Simulation summary

Task: estimate the r2SCAN result for FeMn2CoNi8 [P-31m].
Answer: volume per atom 11.2 A^3/atom

Task: estimate the r2SCAN result for Ga₅Al₇ [C2/m, monoclinic].
Answer: volume per atom 16.5 A^3/atom

Q: What does r2SCAN give for Y4PtCu3 [Pmm2]?
A: The volume per atom is 21.7 A^3/atom.

Q: What does r2SCAN give for MgTi₂Nb [P4/mmm, tetragonal]?
A: The volume per atom is 18.6 A^3/atom.